Simulation summary

- Cd2ZnS2Se (Imm2, no. 44): LDA average volume per atom 23.4 A^3/atom